DFT results

compound, system, method, remark, sum of the two in-plane components of the infrared intensity per cell [km/mol]
α-cristobalite SiO2(101) with 4.9 single silanols per nm², "band of the umbrella of CH3 bonded to Al (one mode per cell) at the reacting site after the step O-SiMe3* + AlMe2(OiPr) → O-AlMe(OiPr)* + SiMe4 (earlier: SiMe3(NMe2) binds at O-H and loses NMe2 as HNMe2), 1.6 nm² cell", DFT (PBEsol), "not checked against measurements; the product may have lower forms; rough, from few k-points", 19